Within Boltzmann equation in r2SCAN+U, MnF4 [P4332] (temperature: 300) is found to have a ratio of the best direction's lattice thermal conductivity to the worst's at 300 K by the Boltzmann equation in r2SCAN+U of 1.00, a mean width of the phonons, as a share of their frequency, at 300 K by the Boltzmann equation in r2SCAN+U of 2.6 % and a share of the lattice thermal conductivity that is tunnelling between modes at 300 K by the Boltzmann equation in r2SCAN+U of 25 %.